Calculated properties

According to DFT (PBEsol), Cd substituting for Zn in MnZnTi2O6 (R3) (1 in 4) has an energy of substitution of 0.8 eV. At the DFT (PBEsol) level, the point defect Si_B in Al2BAs3 (I-4m2) (1 in 5) (remark: doubtful) shows a net spin magnetization integrated over the cell of 0.251 μ_B and a maximum atom-resolved spin moment of 0.027 μ_B. According to DFT (r2SCAN), Ca2ScBiO6(010) surface (P2_1/c) (8.6 Å film) has a surface formation energy of 1.4 J/m2. According to DFT (PBEsol), Ta5Nb3(110) surface (P4/mmm) (4.6 Å film) (remark: doubtful) has a D(E) averaged from about 0.2 eV below to about 0.2 eV above E_F of 1.247 states/eV per atom. At the HISS level, K substituting for Li in a sheet of Li2PdI6 (1 in 8) shows a calculated widest DOS gap near the Fermi level E_F of 1.685 eV and a calculated highest occupied to lowest unoccupied eigenvalue gap of 1.685 eV. At the HISS+SOC level, RbLi2SbBr6 (R-3) shows a calculated smallest valence-to-conduction band gap at the same k-point of 3.838 eV and a reciprocal of the direction-averaged inverse hole effective mass of 2.923 m_e. At the DFT (r2SCAN) level, Sc2Pt3Sn(10-10) surface (P-3m1) (11.9 Å film) shows a workfunction of 4.0 eV. According to DFT (r2SCAN), the point defect O_N (site 6 of 7) in Hf5ZrVN7 (R3m) (14.3% O) (remark: not the ground state; doubtful) has a unit cell dimension a of 3.175 angstrom, a c of 54.23 angstrom, an average nearest-neighbor distance at the 6-coordinate dopant site of 2.322 angstrom and a change in cell volume per atom of 0.119 %. According to DFT (PBEsol), the (100) surface of CsLiCl2 (P4/nmm) (12.1 Å film) has an electron affinity of 1.3 eV. At the DFT (r2SCAN) level, ZrTiW2Si8 (C222) shows a unit cell dimension a of 8.433 angstrom, a length of lattice vector b of 8.578 angstrom and a c of 4.745 angstrom. According to EAM (force field), TiTa5(100) surface (P2_1/m) (10.7 Å film) has a surface formation energy of 2.4 J/m2. According to N12, La6PS5(010) surface (C2/m) (18.6 Å film) has a D(E) averaged from about 0.2 eV below to about 0.2 eV above E_F of 0.740 states/eV per atom.